| Formula | Case | Functional | Remark | Result |
|---|---|---|---|---|
| amorphous SiO2 with 4.1 OH per nm² | etch step (*O)2SiF2 + CHF3(g) → (*O)SiF3 + *OCHF2 (CHF3 breaking the Si-O back bond; once the site has reacted with 1 HF), at the Si that starts bonded to F at 1.57, F at 1.58, O at 1.60 and O at 1.61 Å, whose 1.61 Å bond breaks, 1.45 nm² cell | HSE06-D3(BJ)//r2SCAN+rVV10 | r2SCAN+rVV10 missed its lab check on barriers; one patch of a glass that a learned potential made; one site of one small amorphous model; the saddle may be that of another motion; the surface is metastable, as it has a lower form | activation barrier relative to the adsorbed reactants 2.61 eV; transition-state energy relative to the separated reactants 2.28 eV; Ea,rev 2.55 eV; ΔE‡_overall (maximum of Ej − Ei with state j after state i) 2.61 eV |
| H/Si(001)-(2×1) with ε∥ = +3.0% | reaction GeH4(g) + H* → GeH3* + H2(g) (exchange with a surface group; the two bonds swap partners) at a surface Si atom, 2.51 nm² supercell | HSE06-D3(BJ)//r2SCAN+rVV10 | not checked against measurements; a lower path may exist | activation barrier relative to the adsorbed state 2.50 eV; transition-state energy relative to the separated reactants 2.18 eV; activation energy of the reverse reaction starting from the adsorbed products 2.58 eV; energetic span of the reaction path, desorption included (largest rise from any state to a later one) 2.50 eV |